{"formula": "Sr8N4O", "sg": "F-43m, no. 216", "case": "(001) slab, 16.2 Å thick film", "xc": "MACE-MPA-0+D3(BJ) (machine-learned potential)", "surface energy [J/m2]": 0.50}
{"formula": "dittmarite-type KH2MnPO5", "case": "(100) slab, 11.3 Å thick film", "xc": "LDA+U", "remark": "not the ground state; doubtful: it includes the strain energy of another functional's geometry", "surface energy [J/m2]": 0.71}
{"formula": "SrAgIn", "sg": "P-62m, no. 189", "case": "(10-10) slab, 6.7 Å thick film", "xc": "DFT-r2SCAN", "surface energy [J/m2]": 0.71}
{"formula": "PrTlTe2", "sg": "R-3m", "case": "(11-20) surface, 4.5 Å film", "xc": "DFT-r2SCAN", "surface energy [J/m2]": 0.35}